DFT results

Compound & Theory & Bond dissociation enthalpy, ΔH_298 [kJ/mol] \\
\hline
gas-phase reaction W(O)Me4 → W(O)Me3 + Me & ωB97M(2)//PBE0-D3(BJ) & 196.8 \\